B2GP-PLYP-D3(BJ)//ωB97X-D3(BJ) predicts that the gas-phase dissociative ionization e⁻ + TMCTS → C4H15O4Si4 (SMILES C[Si]1O[SiH](C)O[SiH](C)O[SiH](C)O1) + H⁺ + 2 e⁻ (parent molecule: 2,4,6,8-tetramethylcyclotetrasiloxane) (remark: not checked against measurements) has a thermochemical threshold Eth(0 K) of 17.54 eV.